Simulation summary

In5Al2PAs6 (#44) ((001) plane strained biaxially by -1%) was studied in PBEsol, where its lattice constant a equals 4.161 Å, its lattice constant b equals 4.161 Å, its lattice constant c equals 41.98 Å, its density equals 5.064 g/cm³, its mean distance to the nearest neighbour equals 2.550 Å and its shortest distance from P to its first shell of neighbours equals 2.548 Å. LuScTa2O8 (#3) was studied in PBE (remark: doubtful), where its mean electron mass equals 1.96 electron masses. tetragonal PTO was studied in HSE06, where its computed band gap equals 2.9 eV. Within HSE06@PBE, CsNaCl2 (R-3m) (-1.5% biaxial strain in the (0001) plane) is found to have a computed smallest direct gap of 5.889 eV.